MS2 run on GaAlAs2 (P1), neutral Al vacancy (site 2 of 3), 24-atom cell (remark: doubtful) finished: net spin moment of the cell = 1.065 μB
r2SCAN meta-GGA run on SnGe2Si3N8 (Pm), Sb substituting for Ge (site 1 of 2), 1 in 4 (remark: doubtful) finished: net spin moment of the cell = 0.926 μB
DFT-LDA run on ZrTiS4 (P-3m1), neutral Zr vacancy (VZr), biaxial ε_∥ = +1% on (0001), 24 atoms/cell (remark: doubtful: the moment doesn't fit the electron count, so bands are partly filled on this k-mesh) finished: net spin moment of the cell = 1.801 μB, largest spin moment on one atom = 0.301 μB
GGA-PBEsol run on thiogallate-type CdAl2Se4, Ag atom occupying a Cd lattice site (AgCd), substituted fraction x = 1/5 (remark: doubtful: the moment doesn't fit the electron count, so bands are partly filled on this k-mesh) finished: net spin moment of the cell = 0.543 μB, largest spin moment on one atom = 0.080 μB